Computed values

- C2SeSn4Te (No. 187): SevenNet-l3i5 (machine-learned potential) (remark: doubtful: it relaxed to a cell whose proportions differ from the given one's by over 8%) B0 49 GPa
- PbSrSbBr (R3m): rev-vdW-DF2 B0 23 GPa
- ordered W0.375Mo0.625 (No. 44): DFT-PBEsol B0 297 GPa
- Co2Rh2Ru3 (No. 166): MACE-MPA-0 (machine-learned potential) B0 256 GPa
- Ta5Mn2 (C2/m): DFT-PBEsol B0 231 GPa
- Mg2O3Zn (No. 164): DFT-PBEsol B0 169 GPa
- FeCo2Ni (P4/mmm): DFT-PBEsol B0 230 GPa
- HgPb2STe2 (No. 139): SevenNet-0 (machine-learned potential) B0 20 GPa
- MgPb3Se2Te2 (No. 160): PET-OMat-S (machine-learned potential) B0 40 GPa
- FMg6NSiSn (No. 216): DFT-HSE06 B0 70 GPa
- Ga4PdRu3 (No. 166): SevenNet-l3i5 (machine-learned potential) B0 177 GPa
- TaNb3Co2Si4 (C2): DFT-r2SCAN B0 227 GPa
- AlB2-type BaGa2 (P6/mmm): MACE-MPA-0 (machine-learned potential) B0 31 GPa
- C18H10Cl2As2O4 (P21/c): rVV10 B0 17 GPa
- TiOF2 (P4/mmm): MACE-MPA-0 (machine-learned potential) B0 133 GPa
- PdTa (No. 166): SevenNet-0 (machine-learned potential) B0 213 GPa